Computed values

SevenNet-0 (machine-learned potential) predicts that Co6LiZnGa4 (space group I4/mmm) has an atomic volume of 11.8 Å³ per atom.
r2SCAN+D3(BJ) gives an atomically thin sheet of romarchite (tin(II) oxide) (layer count 1) an ionization potential (IP) of 5.79 eV. When SnO (P4/nmm) is measured, the ionisation energy is 4.65 eV (film, p-type, measured in air, photoelectron spectroscopy in air).
r2SCAN+D3(BJ) predicts that MgAuSb (space group F-43m) has an atomic volume of 22.2 Å³ per atom.
r2SCAN+SOC gives Ge7Si2Sn5 (space group R3m) an electronic density of states near the Fermi level (within about 0.4 eV) of 0.074 states/eV per atom.
r2SCAN+SOC predicts that a Zn substitutional on Ag (Zn_Ag) in Ag2Al4Ga (space group R-3m) (1 in every 8 substituted) has an electronic density of states near the Fermi level (within about 0.4 eV) of 0.305 states/eV per atom.
BEEF-vdW predicts that a Sb substitutional on Bi (Sb_Bi) in BiSc4SeTe2 (space group P2/m) (1 in every 4 substituted) has an electronic density of states near the Fermi level (within about 0.4 eV) of 0.624 states/eV per atom.
r2SCAN gives a Hf substitutional on Zr (Hf_Zr) in CoRhZr4 (space group I422) (1 in every 16 substituted) a lattice constant a of 6.404 angstrom, a unit cell dimension c of 5.598 angstrom, a ⟨d⟩ from the doped site to its 15 NNs of 3.195 angstrom and a relative change in volume per atom of -0.188 %.
HSEsol predicts that MnP-type iron monoarsenide(001) surface (11.8 Å slab) (remark: not the ground state) has an electronic density of states near the Fermi level (within about 0.2 eV) of 0.235 states/eV per atom, a spin polarization around the Fermi energy of 2.32 % and a maximum local spin moment of 2.775 μB.
PET-OMAD-S (machine-learned potential) predicts that CuIn3La (space group I4mm) (remark: without LO-TO splitting) has a highest optical phonon frequency at Γ of 218 cm⁻¹.
r2SCAN gives Mn2S6Ti (space group P-3m1) a maximum local spin moment of 3.135 μB.
HSEsol predicts that Ge substituting for Al in hcp Al (space group P63/mmc) (2.08% Ge) has an electronic density of states near the Fermi level (within about 0.4 eV) of 0.388 states/eV per atom.
r2SCAN+SOC predicts that the (100) surface of GeSiCSn (space group Pmm2) (5.4 Å film) has an electronic density of states near the Fermi level (within about 0.2 eV) of 0.444 states/eV per atom.